r2SCAN+rVV10 gives non-polar orthorhombic (Pbcn) HfO2 with N on 3.12% of the anion sites and F on 3.12% of the anion sites (stress-free, Hf32O60N2F2 cell) an effective coordination number of Hf of 5.8, an average bond length of Hf of 2.082 Å, an effective coordination number of O of 2.9, an average bond length of O of 2.081 Å, an effective coordination number of N of 3.0 and an average bond length of N of 2.038 Å.

RPBE predicts that an isolated Al adatom on Ni(111) under 1.5% biaxial compressive strain (remark: not checked against measurements) has an E_d (hopping, easiest direction) of 0.058 eV.

PBEsol on HSE06 geometries gives an interstitial N atom in InGaZnO4 [P2/m] (Ga and Zn ordered in rows, charge 0, spin 1/2, about Cs symmetry) a total spin population on the Ga atoms of 0.00 electrons, a total spin population on the In atoms of 0.02 electrons, a total spin population on the N atoms of 0.69 electrons, a total spin population on the O atoms of 0.28 electrons and a total spin population on the Zn atoms of 0.01 electrons.

r2SCAN-D4//ωB97X-D3(BJ) gives the gas-phase oxidative addition Rh(EtCp) + H2S → RhH(EtCp)(SH) (remark: the same calculation in ωB97M-V missed its lab check on activation energies) a ΔH_TS (T = 298 K, triplet, step 1/2, rel. to separated reactants) of -120.6 kJ/mol.

r2SCAN meta-GGA gives N on P's site next to P on In's site in zinc-blende InP [F-43m] (charge 0, C3v symmetry, atom: the defect's P, with 3 P as neighbours) (remark: further local modes may be missing) a highest single-atom vibrational wavenumber with all other atoms frozen of 286 cm-1, an Einstein-oscillator wavenumber ν̃_E for one atom vibrating along its second-stiffest axis in an otherwise rigid lattice of 286 cm-1 and an Einstein wavenumber along the softest principal axis (all other atoms fixed) of 256 cm-1.

HSE06 ΔSCF on r2SCAN+rVV10 geometries predicts that a Cl atom (in Cl3Ti; bonded to Ti; accepting 2 H bonds from N; one of 2 alike) of the adsorbed product of the step N-H* + TiCl4 → N-TiCl3* + HCl on NH2/H-terminated AlN(10-10) (one NH2 on each top-layer Al, one H on each top-layer N) (coverage 1.08 per nm²) (remark: not checked against measurements; the product may have lower forms) has a Cl 2p3/2 core-level shift (CLS) from the line of Cl bound to Ti in gas-phase TiCl4 of -4.00 eV.

HSE06 on r2SCAN+rVV10 geometries predicts that ZnO:Ca (8.33 cat%), layered hexagonal structure with the layers fixed flat (clamped to the wurtzite phase's (0001) plane at 0% biaxial strain, one quasi-random Zn44Ca4O48 cell) (remark: not checked against measurements) has an energy of the highest occupied state measured from the wurtzite film's, with the anions as the common reference of 0.14 eV and a conduction-band edge referenced to that of the wurtzite film, with anion-site alignment of 0.45 eV.

HSE06 hybrid DFT gives an Ag-for-Ga substitution in α-GaN (charge +1, spin 3/2, about C3v symmetry, nucleus: Ga with 4 N at 1.94 to 1.95 Å, 6.1 Å from the atom with the most spin, mean of 6 alike) (remark: the isotropic part lacks core polarization) an isotropic hf interaction constant a of ⁶⁹Ga of -2.16 MHz and a ⁶⁹Ga anisotropic hyperfine parameter b (A∥ = a + 2b) of 0.18 MHz.

r2SCAN meta-GGA predicts that an In atom (bonded to 5 O and 1 H; to 6 O without the defect; 1.97 Å from the defect) at an O vacancy holding one H (charge -1; as H on metal; the missing O was bonded to 4 In; nearest metals In at 2.0 Å, In at 2.1 Å, In at 2.3 Å, In at 2.4 Å and In at 3.8 Å) in amorphous In-Ga mixed oxide with a molar In-to-Ga ratio of 1:1 (remark: such values missed their lab check, which had only other elements; a learned potential made the glass; it may ionize in a larger cell; metals trap two of the electrons, and in HSE06 such forms are almost never as stable as charge +1) has a ¹¹⁵In quadrupole coupling C_Q (eQV_zz/h) of -251 MHz and an asymmetry parameter η of the electric field gradient tensor of 0.61.

ωB97X-D3(BJ) gives the activated complex through which Ti(C2H5)Cl3 and Zn(C2H5)2 exchange ligands in the gas phase to form Ti(C2H5)2Cl2 and Zn(C2H5)Cl (singlet path) a distance between the Zn and Cl atoms of the bond being made of 2.48 Å and a Mayer bond order (MBO) of the Zn–Cl bond being formed of 0.35.

r2SCAN on HSE06 geometries gives Sc on Hf's site next to Zr on Hf's site in monoclinic HfO2 [P21/c] (charge 0, spin 1/2, about C1 symmetry, nucleus: O with 3 Hf at 2.04 to 2.18 Å, 2.71 Å from the atom with the most spin) (remark: the sign means little, as η is near 1) a ¹⁷O NQCC of -1.51 MHz.

rev-vdW-DF2 gives (CH3)2NNH2* → CH3N(CH2)NH2* + H* on Ir(111) at a MeCp precoverage of 1.9 nm⁻² (1.61 nm² cell) (remark: this method missed its lab check on clean surfaces' barriers) a forward activation barrier from the adsorbed reactant of 0.81 eV.

r2SCAN meta-GGA gives an O atom (bonded to 2 In and 2 Zn; 3.35 Å from the defect) at an O vacancy (charge +2; the missing O was bonded to 3 In and 1 Zn; nearest metals In at 2.0 Å, Zn at 2.4 Å, In at 2.5 Å, In at 2.6 Å and Zn at 3.2 Å) in amorphous In-Zn mixed oxide with a molar In-to-Zn ratio of 2:1 (remark: not checked against measurements; a learned potential made the glass; without the cell's charged background, about 0.2 eV higher per unit of positive charge; with the core hole its sign may differ) an O 1s XPS binding energy shift (initial-state approximation) referenced to the mean of all O sites in the defect-free film of 0.78 eV and an O 1s binding energy shift in the initial-state approximation, relative to the same atom without the defect of 0.23 eV.

DD-RSH-CAM gives a N-for-S substitution in Zn4SeS3 [P-43m] (an ordered alloy) (remark: not converged with the cell's size; this method missed its lab check) a (0/-1) level relative to the valence band maximum of 0.60 eV and a (0/-1) level's depth below the conduction band minimum of 3.10 eV.

HSE06+rVV10 on r2SCAN+rVV10 geometries gives one Mg atom on free-standing monolayer 1T-HfSe2 with two Se vacancies, one in each face and as close as they can be (remark: the same calculation in r2SCAN+rVV10 missed its lab check; the empty opening is metastable) an E_ads at the most favorable site, referenced to the isolated atom, positive for binding of 1.53 eV, an E_TS (through-sheet penetration, free atom = 0) of -0.33 eV, a most favorable site energy, adatom on the perfect sheet as reference of -0.45 eV and an energy of the penetration transition state referenced to the adatom on the pristine sheet of 0.75 eV.

CCSD(T) with measured sublimation enthalpies and rev-vdW-DF2's formation energy of the solid gives the reaction ScCp3(g) + 1/2 Si3H8(g) → ScSi(s) + 1/2 cyclo[CH(SiH3)CHCHCHCH](g) + 5/2 CpH(g) a reaction enthalpy at 298 K of 1.50 eV.